Within r²SCAN, AlCd2Pt5Si7 in Imm2, no. 44 is found to have a shear modulus of 34 GPa and an E-modulus of 96 GPa.
Rh2BiTe3 in Pc, no. 7 was studied in GGA-PBEsol, where its shear modulus equals 56 GPa and its E-modulus equals 144 GPa.
ReTaO6 in P21, no. 4 was studied in r²SCAN, where its shear modulus equals 58 GPa and its E-modulus equals 115 GPa.
Ga3Cs3Te2S4 in C2/c, no. 15 was studied in r2SCAN+rVV10, where its shear modulus equals 7 GPa and its E-modulus equals 18 GPa.